Calculated properties

ScRuIn (I4mm) | r²SCAN | In 5p electron count per atom (filled states) 2.2 | In 5p-band center vs. VBM (occupied states) -2.99 eV
La5Si3O (P63/mcm) | r²SCAN | La 5d electron count per atom (filled states) 1.9 | normalized first moment of the occupied La 5d projected density of states about EF -2.16 eV | La 4f electron count per atom (filled states) 0.2 | normalized first moment of the occupied La 4f projected density of states about EF -1.64 eV | Si 3p electron count per atom (filled states) 3.0 | normalized first moment of the occupied Si 3p projected density of states about EF -1.55 eV
C14H28Co3N6O20P4 (P-1, no. 2) | r2SCAN+rVV10 | N 2p electron count per atom (filled states) 3.1 | N 2p-band center vs. VBM (occupied states) -8.02 eV | H 1s electron count per atom (filled states) 0.5 | H 1s-band center vs. VBM (occupied states) -8.18 eV | Co 3d electron count per atom (filled states) 7.2 | Co 3d-band center vs. VBM (occupied states) -1.98 eV
Fe2MnLa2 (C2/m, no. 12) | r²SCAN | La 5d electron count per atom (filled states) 2.6 | normalized first moment of the occupied La 5d projected density of states about EF -1.66 eV | La 4f electron count per atom (filled states) 0.2 | normalized first moment of the occupied La 4f projected density of states about EF -1.18 eV | Mn 3d electron count per atom (filled states) 5.6 | normalized first moment of the occupied Mn 3d projected density of states about EF -2.60 eV
Al2CuMg3Gd3 (P-62m, no. 189) | r²SCAN | Al 3p electron count per atom (filled states) 2.8 | normalized first moment of the occupied Al 3p projected density of states about EF -1.43 eV
SnAmCrEuO6 (F-43m, no. 216) | r2SCAN+U | Eu 5d electron count per atom (filled states) 0.9 | normalized first moment of the occupied Eu 5d projected density of states about EF -4.32 eV | Eu 4f electron count per atom (filled states) 6.7 | normalized first moment of the occupied Eu 4f projected density of states about EF -0.51 eV | Cr 3d electron count per atom (filled states) 4.1 | normalized first moment of the occupied Cr 3d projected density of states about EF -3.17 eV
ZnPu2F8 (C2/m) | r2SCAN+U | F 2p electron count per atom (filled states) 5.6 | F 2p-band center vs. VBM (occupied states) -5.40 eV
BaIn4I6 (Cm) | r2SCAN+rVV10 | Ba 5p electron count per atom (filled states) 6.0 | Ba 5p-band center vs. VBM (occupied states) -13.62 eV | In 5s electron count per atom (filled states) 1.9 | In 5s-band center vs. VBM (occupied states) -3.30 eV | In 5p electron count per atom (filled states) 1.1 | I 5p electron count per atom (filled states) 5.4
Cr2S2BrCl (Pmm2, no. 25) | r2SCAN+rVV10 | Cl 3p electron count per atom (filled states) 5.4 | Cl 3p-band center vs. VBM (occupied states) -3.24 eV
PtNiSb (P2_1/m, no. 11) | r²SCAN | Ni 3d electron count per atom (filled states) 9.0 | normalized first moment of the occupied Ni 3d projected density of states about EF -2.07 eV | Pt 5d electron count per atom (filled states) 9.1 | normalized first moment of the occupied Pt 5d projected density of states about EF -3.80 eV | Sb 5s electron count per atom (filled states) 1.6 | normalized first moment of the occupied Sb 5s projected density of states about EF -10.82 eV
V2U3Li2O15 (I4_1/amd, no. 141) | r²SCAN | O 2p electron count per atom (filled states) 4.6 | O 2p-band center vs. VBM (occupied states) -2.11 eV
AuRb6H3Cl2 (C2/m, no. 12) | r2SCAN+rVV10 | Cl 3p electron count per atom (filled states) 5.8 | Cl 3p-band center vs. VBM (occupied states) -2.39 eV
Sn2Co2Sc (Pmmn, no. 59) | r²SCAN | Sc 3d electron count per atom (filled states) 2.0 | normalized first moment of the occupied Sc 3d projected density of states about EF -1.99 eV | Co 3d electron count per atom (filled states) 8.0 | normalized first moment of the occupied Co 3d projected density of states about EF -1.71 eV | Sn 5s electron count per atom (filled states) 1.4 | normalized first moment of the occupied Sn 5s projected density of states about EF -7.86 eV
Ni5Pt2Zn2 (P-1) | r²SCAN | Ni 3d electron count per atom (filled states) 8.9 | normalized first moment of the occupied Ni 3d projected density of states about EF -1.92 eV | Pt 5d electron count per atom (filled states) 9.1 | normalized first moment of the occupied Pt 5d projected density of states about EF -3.85 eV | Zn 3d electron count per atom (filled states) 10 | normalized first moment of the occupied Zn 3d projected density of states about EF -7.51 eV
Ca2ZnB2O6 (C2/m, no. 12) | r²SCAN | Zn 3d electron count per atom (filled states) 9.9 | Zn 3d-band center vs. VBM (occupied states) -4.29 eV | B 2p electron count per atom (filled states) 1.0 | B 2p-band center vs. VBM (occupied states) -4.70 eV | O 2p electron count per atom (filled states) 5.1 | O 2p-band center vs. VBM (occupied states) -2.97 eV
SnGaZn2Ba (I4mm, no. 107) | r²SCAN | Ga 4p electron count per atom (filled states) 3.1 | normalized first moment of the occupied Ga 4p projected density of states about EF -2.36 eV | Sn 5s electron count per atom (filled states) 1.6 | normalized first moment of the occupied Sn 5s projected density of states about EF -7.34 eV | Sn 5p electron count per atom (filled states) 3.8 | normalized first moment of the occupied Sn 5p projected density of states about EF -2.31 eV
CsV3O19P5 (Cm, no. 8) | r2SCAN+U | Cs 5p electron count per atom (filled states) 6.0 | Cs 5p-band center vs. VBM (occupied states) -6.90 eV | V 3d electron count per atom (filled states) 2.9 | V 3d-band center vs. VBM (occupied states) -3.88 eV | P 3p electron count per atom (filled states) 1.1 | P 3p-band center vs. VBM (occupied states) -6.50 eV
SnSbTeSe2 (P2_1/m, no. 11) | r2SCAN+rVV10 | Sn 5s electron count per atom (filled states) 1.6 | normalized first moment of the occupied Sn 5s projected density of states about EF -6.55 eV | Sn 5p electron count per atom (filled states) 2.0 | Sb 5s electron count per atom (filled states) 1.9 | normalized first moment of the occupied Sb 5s projected density of states about EF -8.90 eV | Sb 5p electron count per atom (filled states) 2.6
C16H13FN2O2 (P-1, no. 2) | r2SCAN+rVV10 | C 2p electron count per atom (filled states) 2.6 | C 2p-band center vs. VBM (occupied states) -5.24 eV | H 1s electron count per atom (filled states) 0.6 | H 1s-band center vs. VBM (occupied states) -5.84 eV | O 2p electron count per atom (filled states) 4.2 | O 2p-band center vs. VBM (occupied states) -4.66 eV
FeNiTe3 (P-6c2, no. 188) | r²SCAN | Ni 3d electron count per atom (filled states) 8.9 | normalized first moment of the occupied Ni 3d projected density of states about EF -2.14 eV | Fe 3d electron count per atom (filled states) 6.7 | normalized first moment of the occupied Fe 3d projected density of states about EF -3.13 eV | Te 5s electron count per atom (filled states) 1.9 | normalized first moment of the occupied Te 5s projected density of states about EF -11.77 eV
Al2Au3Pd2 (C2/m, no. 12) | r²SCAN | Pd 4d electron count per atom (filled states) 9.4 | normalized first moment of the occupied Pd 4d projected density of states about EF -3.28 eV | Au 5d electron count per atom (filled states) 9.7 | normalized first moment of the occupied Au 5d projected density of states about EF -5.08 eV | Al 3p electron count per atom (filled states) 2.3 | normalized first moment of the occupied Al 3p projected density of states about EF -4.37 eV
C5H10N2O6 (P2_1, no. 4) | r2SCAN+rVV10 | C 2p electron count per atom (filled states) 2.2 | C 2p-band center vs. VBM (occupied states) -5.37 eV | H 1s electron count per atom (filled states) 0.5 | H 1s-band center vs. VBM (occupied states) -6.34 eV | O 2p electron count per atom (filled states) 4.7 | O 2p-band center vs. VBM (occupied states) -3.41 eV
Ga3CuEu (I4mm, no. 107) | r²SCAN | Ga 4s electron count per atom (filled states) 1.1 | normalized first moment of the occupied Ga 4s projected density of states about EF -6.34 eV | Ga 4p electron count per atom (filled states) 2.1 | normalized first moment of the occupied Ga 4p projected density of states about EF -3.12 eV
V2MnBaO8 (C2/m, no. 12) | r2SCAN+U | Ba 5p electron count per atom (filled states) 5.9 | Ba 5p-band center vs. VBM (occupied states) -10.13 eV | Mn 3d electron count per atom (filled states) 4.7 | Mn 3d-band center vs. VBM (occupied states) -3.86 eV | V 3d electron count per atom (filled states) 2.9 | V 3d-band center vs. VBM (occupied states) -2.98 eV
Y5Ge2O12 (C2/m, no. 12) | r²SCAN | Y 4d electron count per atom (filled states) 1.1 | normalized first moment of the occupied Y 4d projected density of states about EF -2.07 eV | Ge 4s electron count per atom (filled states) 0.6 | normalized first moment of the occupied Ge 4s projected density of states about EF -7.00 eV | Ge 4p electron count per atom (filled states) 0.9 | normalized first moment of the occupied Ge 4p projected density of states about EF -4.12 eV
C17H14Cl2N2O2 (P-1, no. 2) | r2SCAN+rVV10 | N 2p electron count per atom (filled states) 3.4 | N 2p-band center vs. VBM (occupied states) -5.56 eV | Cl 3p electron count per atom (filled states) 5.1 | Cl 3p-band center vs. VBM (occupied states) -4.00 eV
SnGa6In2 (P-3m1, no. 164) | r²SCAN | In 5s electron count per atom (filled states) 1.4 | normalized first moment of the occupied In 5s projected density of states about EF -3.80 eV | In 5p electron count per atom (filled states) 1.3 | normalized first moment of the occupied In 5p projected density of states about EF -4.03 eV | Ga 4s electron count per atom (filled states) 1.2 | normalized first moment of the occupied Ga 4s projected density of states about EF -5.66 eV
La2Zn4GeSi3 (P-4m2) | r²SCAN | La 5d electron count per atom (filled states) 2.3 | normalized first moment of the occupied La 5d projected density of states about EF -3.53 eV | La 4f electron count per atom (filled states) 0.2 | normalized first moment of the occupied La 4f projected density of states about EF -1.84 eV | Zn 3d electron count per atom (filled states) 9.9 | normalized first moment of the occupied Zn 3d projected density of states about EF -8.27 eV
CrLiAsO (Pmma, no. 51) | r²SCAN | Cr 3d electron count per atom (filled states) 4.7 | normalized first moment of the occupied Cr 3d projected density of states about EF -2.50 eV | As 4s electron count per atom (filled states) 1.7 | normalized first moment of the occupied As 4s projected density of states about EF -10.72 eV | As 4p electron count per atom (filled states) 3.7 | normalized first moment of the occupied As 4p projected density of states about EF -2.54 eV
BiSr3O3Cl3 (Pnma, no. 62) | r²SCAN | Cl 3p electron count per atom (filled states) 5.8 | Cl 3p-band center vs. VBM (occupied states) -1.94 eV
V2O3 (Pbca, no. 61) | r2SCAN+U | V 3d electron count per atom (filled states) 3.1 | V 3d-band center vs. VBM (occupied states) -2.61 eV | O 2p electron count per atom (filled states) 5.0 | O 2p-band center vs. VBM (occupied states) -4.75 eV
Sc2AcTl3Te6 (C2/m, no. 12) | r2SCAN+rVV10 | Ac 5f electron count per atom (filled states) 0.5 | Ac 5f-band center vs. VBM (occupied states) -3.63 eV | Te 5s electron count per atom (filled states) 1.7 | Te 5s-band center vs. VBM (occupied states) -11.21 eV | Te 5p electron count per atom (filled states) 4.5 | Te 5p-band center vs. VBM (occupied states) -2.72 eV